Calculated properties

When V_O at the 180° (010) domain wall in orthorhombic Pca2_1 Hf0.5Zr0.5O2 (tetragonal distortion pattern retained, polar layers in registry, alternating cation planes along [001], q = +2, defect at fractional coordinates (0.25, 0.75, 0.25) of the nonpolar parent, 3-coordinate O site, 53 Å² of wall per defect) is calculated with r2SCAN on r2SCAN+rVV10 geometries (remark: not checked against measurements; uncorrected for its images' field, which can attract the wall), the magnitude of the energy change of the defect from one domain to the other is 0.013 eV.
We ran LDA on r2SCAN+rVV10 geometries on Hf-site Ce at the (011) head-to-tail 90° domain boundary in ferroelectric Pca21 HfO2 (twin domains related by (a,c,b), b and c interchanged, defect charge 0, site (0, 0, 0) of the nonpolar parent cell, 74 Å² of wall per defect) (remark: not checked against measurements) and found that its magnitude of the energy change of the defect from one domain to the other is 0.002 eV.
When substitutional Y on the Zr site with a paired O vacancy at the 180° domain boundary on the (100) plane in polar Pca2₁ ZrO2 (with the tetragonal pattern reversed and the polar layers in register, charge +1, defect at (0, 0, 0) and (0.25, -0.25, 0.25) of the non-polar parent's cell, 3-fold O site, one defect per 51 Å² of wall) is calculated with r2SCAN on r2SCAN+rVV10 geometries (remark: not checked against measurements; the defect changes its form as the wall passes; uncorrected for its images' field, which can attract the wall), the magnitude of the energy change of the defect from one domain to the other is 0.002 eV.
When La in place of Hf at the 180° domain wall on (010) in polar orthorhombic (Pca21) Hf0.5Zr0.5O2 (with the tetragonal pattern kept and the polar layers in register, cations ordered in planes that alternate along c, charge -1, defect at (0, 0, 0) of the non-polar parent's cell, one defect per 53 Å² of wall) is calculated with HSE06 on r2SCAN+rVV10 geometries (remark: not checked against measurements; uncorrected for its images' field, which can attract the wall), the magnitude of the energy change of the defect from one domain to the other is 0.001 eV.